[r²SCAN+rVV10] Fm-3m AgCl(100) on P21/c LaTaO4(100), fit 3: ideal work of separation (W_sep) = 0.829 J m⁻², shortest nearest-neighbor distance across the interface = 2.33 Å, interface dipole = 0.462 eV